With r²SCAN, we obtain for neutral H_i in La5GeSe4 in I4/m, #87 (30-atom host supercell) a largest displacement magnitude among host-lattice atoms of 0.167 Å.

Calculations on the (110) VPdAu surface in I4mm, #107 (5.8 Å thick layer) with HSEsol (remark: doubtful: it includes the strain energy of another functional's geometry) yield a surface formation energy of 1.8 J m⁻².

Calculations on the (001) Sr5O4 surface in I4/m, #87 (10.4 Å thick layer) with LDA yield a calculated VBM–CBM gap of 0.3 eV.

Calculations on Cd4Te2SSe in Cm, #8 with r²SCAN yield an average electron effective mass of 0.10 m₀.

With LDA, we obtain for the (100) NiBi4 surface in P4/nbm, #125 (9.7 Å thick layer) a mean density of states in a window of roughly ±0.2 eV centred on E_F of 0.553 states/eV per atom.

With r²SCAN, we obtain for the (001) IrCo6Ni5 surface in Immm, #71 (10.4 Å thick layer) a mean density of states in a window of roughly ±0.2 eV centred on E_F of 0.903 states/eV per atom, a spin polarization near E_F of -64.86 % and a maximum local spin moment of 2.143 Bohr magnetons.

Calculations on Ir_Co in V6RhCo in Pm-3, #200 (site fraction 1/4) with PBEsol yield a substitution energy of -1.1 eV.

With HSE06, we obtain for the (001) surface of tetragonal Na3SbS4 in P-421c (10.8 Å film) an electron affinity of 3.7 eV.

With optPBE-vdW, we obtain for S_N in Sr3NBi in P6_3/mmc, #194 (site fraction 1/6) (remark: doubtful: it includes the strain energy of another functional's geometry) a substitution energy of -1.3 eV.

Calculations on Ru3RhAl8 in Immm, #71 with r²SCAN yield a ρ of 6.256 g/cm3, an average nearest-neighbor distance of 2.579 Å, a unit-cell edge length a of 4.431 Å, a lattice constant b of 8.411 Å, a c-axis length of 8.859 Å and an average nearest-neighbor distance around Ru (CN = 14) of 2.781 Å.

Calculations on Sc2Ga5Al in Pbam, #55 with r²SCAN yield a mean density of states in a window of roughly ±0.4 eV centred on E_F of 0.345 states/eV per atom.

With r2SCAN+D3(BJ), we obtain for HfTaSe2Te2 in C2/m a unit-cell edge length a of 26.98 Å, a lattice constant b of 3.708 Å, a c-axis length of 6.440 Å, a ρ of 8.197 g/cm3, an average nearest-neighbor distance of 2.681 Å and a ∠(a, c) of the conventional cell of 103.7 degrees.